DFT results

Calculations on α-PbO2-type SnO2 in Pbcn (+2.4% uniaxial strain along [001]) with TASK yield a median energy of the optical transitions of 11.14 eV.